Calculated properties

PBE0-D3(BJ)/SMD//B3LYP-D4 with no outer waters run on aqueous conversion of [TaF(OH)4(H2O)] (octahedral, singlet) to [TaOF(OH)2(H2O)2] (octahedral, singlet), equation balanced using liquid H2O (remark: not checked against measurements) finished: ΔG°(25 °C) = 5.8 kJ mol⁻¹
PBEsol ΔSCF on r2SCAN+rVV10 geometries run on bare amorphous InGaZnO4, surface Zn atom (bonded to 3 O, and to P of the adsorbate; 1.6 Å below the adsorbate-free surface's top heavy atom) beside intact adsorbed PH3, coverage 0.86 per nm² (remark: its lab check passed, but had no case like this; one small patch, and a learned potential made the glass; its calibration, in a metal, may not carry over) finished: Zn 2p3/2 core-level binding energy (CLBE, from the surface's pre-adsorption vacuum level, aligned to one measured peak) = 1027.59 eV
PBEsol on HSE06 geometries run on Si, rhodium interstitial, charge 0, spin 1/2, about C2v symmetry, nucleus: Si with 4 Si at 2.36 to 2.39 Å and 1 Rh at 2.73 Å, 2.73 Å from the atom with the most spin, mean of 4 alike (remark: not a gapped ground state in this method; sensitive to the k-mesh) finished: Voronoi atomic spin population ρ = 0.022 electrons
ωB97M-V/SMD//B3LYP-D4 with 12 explicit outer waters and a learned potential's vibrations run on aqueous conversion of [Hg(NH3)(OH)(H2O)2]⁺ (seesaw, singlet) to [Hg(NH3)(OH)(H2O)]⁺ (T-shaped, singlet), equation balanced using liquid H2O (remark: not checked against measurements; unsure by about 10 kJ/mol) finished: ΔG°(25 °C) = 1.0 kJ mol⁻¹
harmonic transition-state theory on r2SCAN+rVV10//rev-vdW-DF2 run on cleavage of the acetylacetonate ligand from adsorbed Al(C2H5)2(acac) on Al/Co-terminated CoAl(110) (both fragments remaining adsorbed), acac: acetylacetonate (remark: the same calculation in rev-vdW-DF2 missed its lab check on barriers; the program warned about an electronic state; DFT didn't follow the whole path; the slab's lower magnetic state isn't used) finished: log10 k_fwd (s⁻¹) at 200 °C = 3.7, log10 k_fwd (s⁻¹) at 300 °C = 5.4, log10 k_fwd (s⁻¹) at 400 °C = 6.5, log10 of the reverse rate constant in s⁻¹ at 300 °C, per site at unit coverages = 6.0, base-10 logarithm of the reactive sticking coefficient at 300 °C = 0.0
RPBE run on adsorbed iridium cluster of 3 atoms on clean TiN(100), lowest-energy structure found, unreacted with the surface (remark: the same calculation in r2SCAN+rVV10 missed its lab check) finished: binding energy per atom relative to isolated adatoms (positive = bound) = 0.85 eV, adatom detachment energy (one atom, final state an isolated adatom) = 1.72 eV, ΔE per atom relative to bulk metal = 1.78 eV, per-atom atomisation energy of the adsorbed cluster into gas-phase atoms, leaving the clean slab = 4.75 eV
r2SCAN ΔSCF on r2SCAN+rVV10 geometries run on Mo(110), with half a layer of O in threefold hollows (2×1), C atom (in C8H10O2Ru; bonded to 3 C and Ru; one of 2 alike) of reacted tricarbonyl(2,3-dimethylbutadiene)ruthenium (split into C8H10O2Ru (on Mo and O) and CO (on Mo)), coverage 0.89 per nm² (remark: its lab check passed, but had no case like this; other products may be lower) finished: EB(C 1s) (EF = 0, calibrated to one experimental line) = 284.86 eV
transition-state theory on PBE0-D3(BJ) with Lindemann falloff run on gas-phase reaction AlH2(CH3) → AlH + CH4 (remark: the same calculation in ωB97M-V missed its lab check on main-group rates) finished: log10 k (s⁻¹) at 300 °C in 100 Pa N2 = -13.6
PBE0-D3(BJ)/SMD//B3LYP-D4 run on aqueous cleavage of the Si-N bond of Si(NH2)3-NH2 (a cluster model of silicon nitride) by water (helped by acetic acid), associative pathway, 3 additional explicit waters, etchant concentration 1 mol/L (remark: this method missed its lab check) finished: Gibbs free energy of the fourth intermediate (adduct) relative to the separated reactants at 25 °C = -67.4 kJ mol⁻¹, ΔG(INT5, adduct) at 25 °C relative to separated reactants = -69.2 kJ mol⁻¹, ΔG‡ of TS4 (Si–N bond scission) measured from the separated reactants at 25 °C = -30.6 kJ mol⁻¹, Gibbs energy ΔG of the post-reactive complex relative to the reactants at infinite separation (25 °C) = -103.0 kJ mol⁻¹
PBE0-D3(BJ)/SMD//B3LYP-D4 run on aqueous-phase silicon–nitrogen bond hydrolysis assisted by H3PO4 in silicon nitride modeled as the Si(OH)3-NH2 cluster, associative pathway, 3 additional explicit waters, etchant concentration 1 mol/L (remark: this method missed its lab check; in ωB97M-V/SMD it lies below a neighboring minimum, so is no barrier from that side) finished: free energy of the hydrogen-transfer transition state TS2 with respect to the isolated reactants at 25 °C = -10.4 kJ mol⁻¹
r2SCAN-D4/SMD//B3LYP-D4 run on the aqueous cleavage of the Si-H bond of Si(SiH3)3-H (a cluster model of silicon) by NH2O⁻, 3 further explicit waters, etchant at 1 mol/L, associative path (remark: this method missed its lab check) finished: ΔG(separated reactants → reactant complex) at 25 °C = 26.6 kJ mol⁻¹, Gibbs free energy change at 25 °C from the separated reactants to transition state 1 (Si-O bond-forming step) = 32.4 kJ mol⁻¹, ΔG of the adduct intermediate with respect to the separate reactants at 25 °C = 14.4 kJ mol⁻¹, free energy of the second transition state (Si–H bond breaking and hydrogen transfer) with respect to the isolated reactants at 25 °C = 70.1 kJ mol⁻¹, Gibbs energy ΔG of the post-reactive complex relative to the reactants at infinite separation (25 °C) = -30.4 kJ mol⁻¹
PBEsol ΔSCF on r2SCAN+rVV10 geometries run on clean RuAl(110) surface, C atom (bonded to O and S, and to 2 Ru of the surface) of intact adsorbed COS, 1.00 nm⁻² coverage (remark: not checked against measurements; at best metastable, as a reacted form is lower) finished: C 1s CLS with the bare substrate's work function added, vs. gaseous COS (C site bonded to O and S) = -4.84 eV
PBE0-D3(BJ)//ωB97X-D3(BJ) run on the gas-phase dissociation MnS → Mn + S (remark: not checked against measurements) finished: dissociation energy at 0 K = 3.23 eV
r²SCAN run on AlN (#186), cleavage along a (10-10) plane doped with Y at Al sites, wurtzite, 1.62 Y atoms/nm² (1 per 4 primitive surface cells), charge-neutral supercell, cleaved across an interlayer spacing of 1.79 Å, both faces terminated by Al and N (remark: not checked against measurements; may depend on the slab's thickness) finished: relaxed ΔW_sep per Y atom (bulk-to-surface E_seg, negative if embrittling) = -2.23 eV, relative change in relaxed cleavage energy compared with the pristine crystal = -11.9 %, relaxed work of separation W_sep (both surfaces combined) = 4.27 J/m²
rev-vdW-DF2 run on the reaction Ru(cod)(CO)2* → Ru(CO)2* + cod* on Ru(0001), cod: 1,5-cyclooctadiene (remark: this method missed its lab check; a much lower path may exist; DFT didn't follow the whole path; the saddle is mainly another motion than the bond's breaking) finished: activation energy from the adsorbed reactant = 1.90 eV
CCSD(T)//ωB97X-D3(BJ) run on appearance of H⁺ from gaseous RuH2(CO)3 under electron impact (co-products: RuH(CO)3 + 2 e⁻) (remark: not checked against measurements) finished: Eth (thermochemical, 0 K) = 16.61 eV
LAK on r2SCAN geometries run on amorphous In-Ga oxide (In:Ga = 1:1), O atom (bonded to 3 In and 1 Ga at 1.85 to 2.40 Å), defect-free, quenched sample 4 (remark: such values missed their lab check; a learned potential made the glass) finished: nuclear quadrupole coupling constant C_Q of ¹⁷O = 2.85 MHz
LAK on r2SCAN+rVV10 geometries run on 2H-WS2 (P63/mmc) with N on 1.56% of the S sites (5.7×10²⁰ cm⁻³), bulk layered crystal, periodic array of neutral dopants, at the undoped r2SCAN+rVV10 lattice, no spin-orbit coupling (remark: not checked against measurements) finished: calculated bandgap of the undoped material = 1.193 eV
a collision-limit estimate on r2SCAN-D4//PBE0-D3(BJ) run on gas-phase reaction AlH2(SH) → AlH2 + SH (remark: not checked against measurements) finished: log10 of the upper limit to the high-pressure-limit rate constant (s⁻¹) at 200 °C = -26.1, log10 of the upper limit to the high-pressure-limit rate constant (s⁻¹) at 300 °C = -18.6, log10 of the upper limit to the high-pressure-limit rate constant (s⁻¹) at 400 °C = -13.3
r²SCAN run on amorphous Ga-Zn-O with Ga:Zn = 1:2, Zn atom (neighbours O at 1.92, 1.97, 1.99 and 2.14 Å; nearest metal Ga at 3.00 Å; 4.4 Å from the defect) at an O vacancy (charge +1; the missing O was bonded to 4 Zn; nearest metals Zn at 1.7 Å, Zn at 1.7 Å, Zn at 2.2 Å, Zn at 3.2 Å and Zn at 3.3 Å) (remark: not checked against measurements; a learned potential made the glass; the structure isn't a minimum in HSE06; the isotropic part lacks core polarization; this form is never the stable one in HSE06) finished: isotropic part of the ⁶⁷Zn hyperfine interaction = 11.1 MHz, principal ⁶⁷Zn hyperfine coupling constant of smallest magnitude = 10.1 MHz, principal ⁶⁷Zn hyperfine coupling constant of intermediate magnitude = 10.3 MHz, ⁶⁷Zn hyperfine coupling Azz (largest-magnitude principal value) = 12.8 MHz
CCSD(T)//ωB97X-D3(BJ) run on negative-ion formation pathway Mo(PF3) + e⁻ → PF3⁻ + Mo in the gas phase (remark: not checked against measurements; a ground state's spin is unsure) finished: Eth (thermochemical, 0 K) = 0.52 eV
r2SCAN+rVV10 run on organosilicate glass (SiCOH) with one methyl group to each Si (modelled as Si22C22O33H66), reaction Si-CH3 + NH3 → Si-NH2 + CH4 of one molecule with one Si-CH3 bond, at one 1.85 Å bond picked as typical, with the attacked Si bonded to 3 O and 1 C, and the leaving C to 3 H and 1 Si at angles of 110°, 111° and 112° to the bond (remark: this method missed its lab check on reaction energies; the glass is a bond-switching model) finished: ΔG of reaction with the byproduct outgassed at 25 °C, 1 bar per gas = -0.70 eV, ΔG of reaction with the byproduct outgassed at 400 °C, 1 bar per gas = -0.68 eV, ΔG of reaction with the byproduct outgassed at 900 °C, 1 bar per gas = -0.65 eV
scalar-relativistic CCSD(T) run on an isolated pair of neutral Ar and Ni atoms, lowest electronic state found, relative to the separate atoms (remark: not checked against measurements) finished: interaction energy at a separation of 0.2 Å = 9519.5 eV, interaction energy at a separation of 0.25 Å = 5931.5 eV, interaction energy at a separation of 0.3 Å = 3832.2 eV, interaction energy at a separation of 0.35 Å = 2565.5 eV, interaction energy at a separation of 0.4 Å = 1789.0 eV, interaction energy at a separation of 0.45 Å = 1297.5 eV
LAK on r2SCAN geometries run on amorphous In-Ga-Zn oxide (In:Ga:Zn = 5:1:3), In atom (bonded to 6 O; 3.62 Å from the defect) at interstitial H (charge -1; as H on metal; nearest metals Zn at 1.7 Å, In at 1.8 Å, Zn at 2.6 Å, Zn at 3.1 Å and Ga at 3.2 Å) (remark: such values missed their lab check, which had only other elements; a learned potential made the glass; usually not the lowest form at this charge) finished: ¹¹⁵In C_Q = 156 MHz